We ran PBEsol on r2SCAN geometries on interstitial H (0.4 Å outside the electrode's outer plane that the polarization points towards; nearest its centre are H at 0.0 Å, W at 1.9 Å and W at 1.9 Å) in a stack of orthorhombic Hf0.5Zr0.5O2 between W(001) electrodes with 6.0 more O per nm² (remark: atoms' shifts narrowly missed their lab check; one small model of the interface; the stack has a lower, rebuilt form) and found that its defect-induced initial-state W 4f binding-energy shift averaged over 2 atoms 1.9 Å from the defect center is -0.10 eV, its initial-state shift in the 4f binding energy of one tungsten atom caused by the defect centered 2.0 Å away is 0.23 eV, its change in O 1s binding energy on introducing the defect (initial-state model, single atom, lower in value of 2 kinds of site 2.4 Å from the defect centre) is -0.15 eV, its defect-induced O 1s BE shift without final-state effects (mean of 2 atoms 2.4 Å from the defect center, higher signed value of the 2 site types there) is -0.04 eV, its initial-state shift in the 3d binding energy of one zirconium atom caused by the defect centered 2.4 Å away is 0.15 eV and its initial-state shift in the 1s binding energy of one oxygen atom caused by the defect centered 2.6 Å away is -0.02 eV.